With LAK on r2SCAN geometries, we obtain for an O atom (bonded to 1 In, 1 Ga and 1 Zn at 1.80 to 2.10 Å) in a-InGaZnO4 (cooling rate 270 K/ps) (sample 2, generated by quenching, no defect introduced) (remark: such values missed their lab check; a learned potential made the glass; the sign means little, as η is near 1) a ¹⁷O quadrupole coupling constant (C_Q) of 4.11 MHz. Calculations on the reaction H* + H* → H2(g) (recombinative desorption) at two bonded surface atoms (Ge-H and Ge-H) on (110) face of silicon capped with hydrogen atoms (1.25 nm² supercell) with transition-state theory on RPBE//r2SCAN+rVV10 (remark: r2SCAN+rVV10 missed its lab check on barriers; a higher saddle may lie on the way; other bonds change too; the surface rearranged as it relaxed) yield a log10 of the rate constant in s⁻¹ at 400 °C of -2.8, a log10 of the rate constant in s⁻¹ at 600 °C of 1.0, a log10 of the rate constant in s⁻¹ at 800 °C of 3.4 and a log10 of the rate constant in s⁻¹ at 1000 °C of 5.1.